Simulation summary

Within r²SCAN, MoTa₂VO₈ (space group Cm, monoclinic) (+0.5% equibiaxial strain in (001)) is found to have a net moment of 0.25 μB/atom.

Within GGA-PBEsol, NiAs-type FeSe is found to have a net moment of 0.90 μB/atom.

Within GGA-PBEsol, Cs₂ZnSeSO₆ (space group R3̄m, rhombohedral) (R3̄m atomic arrangement with 0% mixed pairs) is found to have a volume of 16.8 Å³/atom.

ScRuP (space group P6̄2m, hexagonal) was studied in GGA-PBEsol, where its lattice constant a equals 6.485 Å, its lattice constant c equals 3.605 Å, its density equals 6.716 g/cm³ and its mean distance to the nearest neighbour equals 2.510 Å.

ScRu (space group Pm3̄m, cubic) (keeping the ScPt lattice) was studied in CHGNet 0.3.0 (machine-learned potential), where its longitudinal speed of sound in a polycrystal equals 4.287 km/s, its transverse speed of sound in a polycrystal equals 1.530 km/s and its elastic Debye temperature equals 197.3 K.

Within GGA-PBEsol, Sr₂Bi₂O₄BrCl (space group Amm2, orthorhombic) (-2.25% equibiaxial strain in (001)) is found to have a mean electron mass of 0.67 m_e.

Sr₂AlNbO₆ (space group P4/mmm, tetragonal) was studied in GGA-PBE, where its computed band gap equals 0.55 eV.

An ultrathin sheet of MoSe₂ (keeping the MoS₂ lattice) was studied in PET-MAD-S 1.6+D3(BJ) (machine-learned potential) (remark: without LO-TO splitting), where its top optical phonon equals 367 cm-1.

Within r²SCAN, ReVAsP (space group P3m1) (at 1.5 GPa) is found to have a volume of 14.3 Å³/atom.

ZnSbPO (space group P4/nmm, tetragonal) (pressure: 3 GPa) was studied in MACE-MPA-0 (machine-learned potential), where its volume equals 16.0 Å³/atom.

Within PET-OMat-S+D3(BJ) (machine-learned potential), Al₅B₂P₇ (space group Imm2, orthorhombic) is found to have a shear modulus (Hill average) of 59.77 GPa, a Young's modulus (Hill average) of 149.9 GPa, a Poisson's ratio (Hill average) of 0.254, a Vickers hardness (empirical estimate) of 9.025 GPa, a longitudinal speed of sound in a polycrystal of 8.446 km/s and a transverse speed of sound in a polycrystal of 4.849 km/s.

CdInGe (space group F4̄3m, cubic) was studied in r²SCAN, where its energy of formation equals 0.15 eV/atom.

Na2Mn2AsSb (space group P4mm) (-0.75% biaxial strain in the (001) plane) was studied in GGA-PBEsol, where its strain normal to the (001) plane equals 0.561 %.

Within rev-vdW-DF2, GeGa₂Se₄ (space group R3̄m, rhombohedral) is found to have a density of 5.643 g/cm³, a mean distance to the nearest neighbour of 2.615 Å, a lattice constant a of 3.802 Å, a lattice constant c of 37.23 Å and a mean distance from the Se site to its first shell of neighbours of 2.699 Å.

Within PET-MAD-S 1.6 (machine-learned potential), HgCdSe₂ (space group P3m1, trigonal) is found to have a lowest optical phonon at the zone centre (negative if imaginary) of 30.20 cm⁻¹.

PbSbAsO₆ (space group P312, trigonal) (+2.4% equibiaxial strain in (0001)) was studied in GGA-PBEsol, where its lattice constant a equals 5.275 Å, its lattice constant c equals 5.276 Å, its density equals 6.529 g/cm³, its mean distance to the nearest neighbour equals 1.983 Å, its shortest distance from Sb to its first shell of neighbours equals 2.029 Å and its longest distance from Sb to its first shell of neighbours equals 2.029 Å.

Ga₇BAs₈ (space group Pm, monoclinic) was studied in GGA-PBEsol, where its energy of formation equals -0.23 eV/atom.

Within GGA-PBEsol, a sheet of Bi2InSbTe6 (remark: doubtful) is found to have an electron affinity of 4.95 eV.

Within GGA-PBEsol, LaBiGa₂O₆ (space group P4/mmm, tetragonal) is found to have a computed band gap of 2.39 eV.

Within LDA, PbBeS₂ (space group P6̄m2, hexagonal) is found to have a hole mass (harmonic mean over directions) of 1.125 m_e.

Within GGA-PBEsol, HfZrSe4 (space group P-4m2) (at 3 GPa) is found to have a change in volume of -3.140 %.

CsRbO (space group F4̄3m, cubic) (-0.5% equibiaxial strain in (001)) was studied in SevenNet-l3i5 (machine-learned potential), where its energy relative to the unstrained cell equals 0.271 meV/atom and its mean in-plane stress, positive in tension equals -0.299 GPa.

CdMn₃Se₄ (space group P3m1, trigonal) (+2.4% equibiaxial strain in (0001)) was studied in r²SCAN, where its net moment equals 1.88 μB/atom.

Cd4SSeTe2 (space group C2/m) was studied in GGA-PBE, where its computed band gap equals 0.00 eV.

AlB₂P₂As (space group Imm2, orthorhombic) was studied in GGA-PBEsol, where its lattice constant a equals 3.413 Å, its lattice constant b equals 3.436 Å, its lattice constant c equals 15.25 Å, its density equals 3.445 g/cm³, its mean distance to the nearest neighbour equals 2.079 Å and its shortest distance from P to its first shell of neighbours equals 2.019 Å.

Within GLLB-SC, Cd₃HgS₃Se (space group Pm, monoclinic) is found to have a hole mass (harmonic mean over directions) of 0.295 m_e.

Fe₂Co₃Ag₃ (space group P4mm, tetragonal) (+2.4% [100] uniaxial strain) was studied in GGA-PBE, where its density of states within about 0.2 eV of the Fermi level equals 0.788 states/eV per atom, its largest spin moment on one atom equals 2.940 μB, its energy relative to the unstrained cell equals 1.985 meV/atom and its uniaxial stress, positive in tension equals 2.029 GPa.

Within GGA-PBE, PbGe₂SiO₈ (space group P2, monoclinic) is found to have an elastic Debye temperature of 518.8 K.

Within LDA, Fe (space group I4/mmm, tetragonal) (+1.6% axial strain along [100] at fixed cross-section) is found to have a density of states within about 0.4 eV of the Fermi level of 1.340 states/eV per atom, a largest spin moment on one atom of 1.451 μB, an energy relative to the unstrained cell of 5.388 meV/atom and a uniaxial stress, positive in tension of 9.421 GPa. As measured, unstrained Fe (γ, Fm-3m) has an ordered moment of 0.7 μB (for Fe, neutron diffraction).

Within vdW-DF-C09, cubic GaSb is found to have a volume of 29.4 Å³/atom.

Ti2Sn (space group P63/mmc) (at 5 GPa) was studied in GGA-PBEsol, where its lattice constant a equals 4.634 Å, its lattice constant c equals 5.490 Å, its density equals 6.974 g/cm³, its mean distance to the nearest neighbour equals 2.699 Å, its shortest distance from Ti to its first shell of neighbours equals 2.676 Å and its longest distance from Ti to its first shell of neighbours equals 3.007 Å. Experimentally, Ti2Sn (Ni2In type, P63/mmc) at ambient pressure has a = 4.653, c = 5.7 Å.

Within r²SCAN, ScVI₆ (space group P3̄1m, trigonal) (remark: doubtful: it includes the strain energy of another functional's geometry) is found to have an energy of formation of -1.20 eV/atom.